formula & space group & system & method & binding energy for single-Br insertion [eV] & ΔV on adding one Br atom [Å3] & change in total magnetic moment of the cell on adding one Br atom [μ_B] \\
\hline
Ba2ZnGa & #11 & bromine interstitial defect (Br_i) & r2SCAN & 2.13 & 34.2 & -1.64 \\